Computed values

With DD-PBE0 on HSE06 geometries, we obtain for the vacancy–Al complex (Va_Si–Al_Si) in Si (charge 0, spin 1/2, about C2h symmetry, nucleus: Si with 3 Si at 2.36 to 2.40 Å and 1 Al at 2.77 Å, with the most spin, mean of 2 alike) (remark: sensitive to the k-mesh; the isotropic part lacks core polarization) a Si-29 contact hyperfine constant of -143 MHz and an A_dip(²⁹Si) (A∥ = A_iso + 2A_dip) of -18.0 MHz.